{"formula": "In-Ga-Zn oxide (amorphous, 3:2:1 metal atomic ratio)", "case": "In atom (bonded to 6 O; 3.25 Å from the defect) at interstitial H (charge -1; as a hydroxyl; nearest metals Ga at 2.3 Å, Ga at 2.5 Å, In at 2.6 Å, In at 3.1 Å and In at 3.2 Å)", "xc": "HSE06 on r2SCAN geometries", "remark": "such values missed their lab check, which had only other elements; a learned potential made the glass; metals trap two of the electrons, and in HSE06 such forms are almost never as stable as charge +1; includes a lasting rearrangement of the glass", "¹¹⁵In NMR quadrupolar coupling parameter C_Q [MHz]": 261}
{"formula": "Hf0.25Zr0.75O2:Ga (Pca2₁, 6.25% cation-site substitution, 1.56% of O sites vacant for charge balance)", "case": "all stresses relaxed to zero, one SQS model Zr23Hf7Ga2O63, homogeneous (not domain-wall) switching with polar and spacer layers swapped", "xc": "r2SCAN", "remark": "not checked against measurements", "polarisation switching barrier [meV per formula unit]": 33.1, "energy offset of the reversed-polarization state from the starting state, without dopant migration [meV per formula unit]": 21.6, "half the switched polarization along c [μC/cm²]": 41.7}
{"formula": "freestanding (-111)-oriented monoclinic Hf0.5Zr0.5O2 (P21/c) thin film with a thickness of 6 cation layers", "case": "Hf and Zr in alternate planes, bare, 2 Dy on Hf sites and 1 O vacancy per 44 Å² cell, dopants in the outermost cation layer", "xc": "PBEsol on r2SCAN+rVV10 geometries", "remark": "the same calculation in r2SCAN+rVV10 missed its lab check", "Dy segregation energy relative to the film centre, negative when favourable [eV per Dy]": -0.984}
{"formula": "CH3OH* dissociation to CH3O* and H* on the Rh(211) surface with 1.7 preadsorbed EtCp ligands per nm²", "case": "surface cell area 1.78 nm²", "xc": "harmonic transition-state theory on RPBE//rev-vdW-DF2", "decadic logarithm of the forward rate coefficient in s⁻¹ at 200 °C": 7.1, "decadic logarithm of the forward rate coefficient in s⁻¹ at 300 °C": 8.1, "decadic logarithm of the forward rate coefficient in s⁻¹ at 400 °C": 8.8, "log10(k_rev/s⁻¹) at 300 °C, per site at unit coverages": 4.2}